DFT results

Sc3AlN4 [Pm-3m], +1.5% biaxial strain in the (001) plane / DFT-r2SCAN / average volume per atom 11.0 Å3/atom